Simulation summary

Task: estimate the HSE06-D3(BJ)//r2SCAN+rVV10 with a CCSD(T) cluster correction result for the etch step (*O)3SiF + NH3(g) → (*O)2SiF(NH2) + *OH (NH3 breaking the Si-O back bond) on α-cristobalite SiO2(101) with 4.9 single silanols per nm² (1.63 nm² cell) (remark: r2SCAN+rVV10 missed its lab check on barriers; a higher saddle may lie on the way).
Answer: activation energy Ea with respect to the adsorbed reactant state 2.00 eV, ΔETS vs. isolated reactants 1.22 eV and ΔE‡_rev 0.79 eV